Computed values

[HSE06 ΔSCF on r2SCAN+rVV10 geometries] hydroxylated wurtzite ZnO(0001), with 5.6 bridging OH per nm², surface Zn atom (bonded to 3 O, and to Cl of the adsorbate; 1.4 Å below the adsorbate-free surface's top heavy atom; Zn-O 1.95 to 1.97 Å, Zn-adsorbate Cl 2.44 Å) beside intact adsorbed HfCl4, coverage 0.92 per nm² (remark: its lab check passed, but had no case like this; the slab has an unscreened polarization field; the slab's own field lowers the top's lines by roughly 0.2 eV against the substrate's; its calibration, in a metal, may not carry over; a bond of the surface opens): Zn 2p3/2 binding energy (referenced to the vacuum level of the adsorbate-free surface, calibrated to one measured line) = 1024.90 eV